Calculated properties

| Crystal | Symmetry | System | Functional | Remark | Result |
|---|---|---|---|---|---|
| BiSbAs2 | R3m | substitutional sulfur impurity at the arsenic site (next to 3 Sb), sublattice concentration 1/14 | DFT-r2SCAN | - | density of electronic states g(E) within roughly 0.4 eV on either side of the Fermi level 0.266 states/eV per atom |
| Pt2Ni3GeSi3 | Amm2 | - | DFT-PBEsol | - | volume 13 Å³ per atom |
| Pt6NiZn2 | Fmmm | (010) surface, 11.2 Å film | DFT-HSE06 | - | computed energy gap 0.0 eV |
| ScURe4 | P63mc | - | DFT (LDA) | doubtful: it includes the strain energy of another functional's geometry | energy of mixing ΔE_mix (reference states: URe2 and ScRe2, both in space group P63/mmc) 101.1 meV per atom |
| SrCaSb(100) surface | I4/mmm | 9.7 Å thick film | r2SCAN+D3(BJ)+SOC | - | ionisation energy 2.6 eV |
| VWPd4(110) surface | P4/mmm | 7.7 Å thick film | N12 | - | E_vac − E_F 4.3 eV |
| TaNb5V2C4 | Pm | - | DFT-r2SCAN | - | cell parameter a 5.281 Å; b-axis lattice constant 3.096 Å; lattice parameter c 9.763 Å |
| InAl3N4 | Amm2 | neutral N vacancy (next to 3 Al and 1 In), 32-atom cell, from the pure elements | TM | doubtful: it includes the strain energy of another functional's geometry | defect formation enthalpy ΔH_f 3.9 eV |
| Nb2CSe2 | P-3m1 | isolated sheet, 2-layer | r2SCAN+D3(BJ) | - | density of electronic states g(E) within roughly 0.2 eV on either side of the Fermi level 0.190 states/eV per atom |
| LaTiPt2Zn(100) surface | I-4m2 | 8.1 Å thick film | vdW-DF3-opt2 | doubtful: it includes the strain energy of another functional's geometry | surface energy per unit area 1.5 J m-2 |
| RhBiSe(001) surface | P213 | 12.6 Å thick film | DFT-HSE06 | - | computed min. direct gap 0.656 eV |
| Cu9Zn2Ge | P4/mmm | Al substituting for Zn, 1 in 8 | DFT-r2SCAN | - | cell parameter a 3.667 Å; lattice parameter c 10.77 Å; mean dopant–neighbour distance over the 12 closest atoms 2.572 Å; relative change in volume per atom 0.132 % |
| Ti2TaRu6Al3(10-10) surface | P-3m1 | 7.4 Å thick film | r2SCAN+SOC | - | computed energy gap 0.0 eV |
| LiGdO2(001) surface | Pnma | 7.9 Å thick film | DFT-PBEsol | - | average distance from each atom to its closest neighbor 2.039 Å; geometric slab thickness excluding atomic radii 6.261 Å; minimum atomic pair distance r_min 1.837 Å |
| BaHfSe3(001) surface | Cmcm | 13.0 Å thick film | BEEF-vdW | - | computed energy gap 0.8 eV |
| rutile-type silicon dioxide | - | neutral silicon monovacancy, 24-site supercell | r2SCAN+D3(BJ) | doubtful: the moment doesn't fit the electron count, so bands are partly filled on this k-mesh | net spin magnetic moment per cell 3.879 μ_B; maximum local spin moment 0.519 μ_B |